Simulation summary

Q: What does HISS give for La on Zr's site next to a vacancy of O in HfZrO4 [Pc] (on the O site with 1 Hf + 2 Zr neighbours at a mean 2.11 Å, net spin 0 μB at charge -1 and 1 μB at charge -2) (remark: one charge is never the lowest (negative U); the host also self-traps holes; such values missed their lab check)?
A: The vertical emission energy for radiative capture of a hole by the defect in charge state -2 is 5.06 eV.

Q: What does HSE give for nickel replacing lanthanum in hexagonal La₂O₃ [P3̄m1] (net spin 2 μB at charge -1 and 1 μB at charge -2, in a metastable form at charge -1) (remark: it has rearranged away from the named sites; such energies were too low in their lab check)?
A: The vertical emission energy for recombination of a conduction band electron with the defect in charge state -1 is 0.78 eV and the vertical photoionisation energy for electron release from charge state -2 is 3.14 eV.

Q: What does HSE give for the vacancy–gallium complex (V(Al)–Ga(Al)) in wurtzite AlN [P6₃mc] (net spin 2 μB at charge -1 and 1 μB at charge -2) (remark: such energies were too low in their lab check)?
A: The vertical emission energy for recombination of a conduction band electron with the defect in charge state -1 is 2.52 eV, the vertical photoionisation energy for electron release from charge state -2 is 3.89 eV, the vertical emission energy for radiative capture of a hole by the defect in charge state -2 is 1.70 eV and the E_opt (vertical), hole photoionization to the valence band from charge -1 is 3.08 eV.

Q: What does r²SCAN give for aluminum replacing yttrium in C-type Y₂O₃ (on the Y site with 6 O neighbours at a mean 2.28 Å, net spin 2 μB at charge +2 and 1 μB at charge +1) (remark: one charge would lose its carrier to a band; such energies were too low in their lab check)?
A: The vertical emission energy for recombination of a conduction band electron with the defect in charge state +2 is 3.98 eV.

Q: What does HSE give for interstitial carbon in monoclinic ZrO₂ [P2₁/c] (net spin 1 μB at charge -1 and 0 μB at charge -2, in a metastable form at charge -1) (remark: one charge is never the lowest (negative U); such energies were too low in their lab check)?
A: The vertical emission energy for recombination of a conduction band electron with the defect in charge state -1 is 0.97 eV and the vertical photoionisation energy for electron release from charge state -2 is 3.16 eV.

Q: What does HSE give for cadmium at a substitutional site in diamond cubic Si [Fd3̄m] (net spin 3 μB at charge +1 and 2 μB at charge 0) (remark: the spin is unsure; such energies were too low in their lab check)?
A: The vertical emission energy for recombination of a conduction band electron with the defect in charge state +1 is 0.83 eV, the vertical photoionisation energy for electron release from charge state 0 is 1.08 eV, the vertical emission energy for radiative capture of a hole by the defect in charge state 0 is 0.06 eV and the E_opt (vertical), hole photoionization to the valence band from charge +1 is 0.31 eV.

Task: estimate the HSE result for ruthenium replacing titanium in tetragonal SrTiO₃ [I4/mcm] (net spin 2 μB at charge 0 and 1 μB at charge -1) (remark: depends on the cell's size; may include a distortion of the host itself; such energies were too low in their lab check).
Answer: vertical emission energy for recombination of a conduction band electron with the defect in charge state 0 0.19 eV, vertical photoionisation energy for electron release from charge state -1 1.84 eV, vertical emission energy for radiative capture of a hole by the defect in charge state -1 1.51 eV and E_opt (vertical), hole photoionization to the valence band from charge 0 3.16 eV

Task: estimate the r²SCAN result for arsenic replacing oxygen in sapphire (Al₂O₃) (net spin 1 μB at charge 0 and 0 μB at charge -1) (remark: such energies were too low in their lab check).
Answer: vertical emission energy for recombination of a conduction band electron with the defect in charge state 0 2.08 eV, vertical photoionisation energy for electron release from charge state -1 4.37 eV, vertical emission energy for radiative capture of a hole by the defect in charge state -1 2.78 eV and E_opt (vertical), hole photoionization to the valence band from charge 0 5.07 eV

Task: estimate the DD-r2SCAN result for the vacancy–magnesium complex (V(O)–Mg(Hf)) in m-HfO₂ (on the O site with 3 Hf neighbours at a mean 2.08 Å, net spin 1 μB at charge -1 and 0 μB at charge -2, in a metastable form at charge -2) (remark: the host also self-traps holes; such values missed their lab check).
Answer: vertical emission energy for radiative capture of a hole by the defect in charge state -2 4.56 eV and E_opt (vertical), hole photoionization to the valence band from charge -1 6.57 eV

Q: What does DD-r2SCAN give for bismuth replacing tin in tetragonal rutile SnO₂ (net spin 1 μB at charge 0 and 0 μB at charge -1) (remark: such values missed their lab check)?
A: The vertical emission energy for recombination of a conduction band electron with the defect in charge state 0 is 0.10 eV, the vertical photoionisation energy for electron release from charge state -1 is 1.78 eV, the vertical emission energy for radiative capture of a hole by the defect in charge state -1 is 2.21 eV and the E_opt (vertical), hole photoionization to the valence band from charge 0 is 3.89 eV.

Q: What does HISS give for interstitial O in wurtzite ZnO [P63mc] (net spin 1 μB at charge +1 and 0 μB at charge 0) (remark: such values missed their lab check)?
A: The vertical emission energy for recombination of a conduction band electron with the defect in charge state +1 is 0.96 eV and the E_opt (vertical), hole photoionization to the valence band from charge +1 is 2.51 eV.

Task: estimate the r²SCAN result for the vacancy–arsenic complex (V(Si)–As(Si)) in 4H-SiC (on the hexagonal site of Si and the quasi-cubic site of Si, net spin 2 μB at charge +1 and 3 μB at charge 0, in a metastable form at charge +1) (remark: the same atoms are lower as another defect; may be a broken-symmetry spin state; the spin is unsure; such energies were too low in their lab check).
Answer: vertical emission energy for recombination of a conduction band electron with the defect in charge state +1 2.00 eV, vertical photoionisation energy for electron release from charge state 0 2.47 eV, vertical emission energy for radiative capture of a hole by the defect in charge state 0 0.14 eV and E_opt (vertical), hole photoionization to the valence band from charge +1 0.61 eV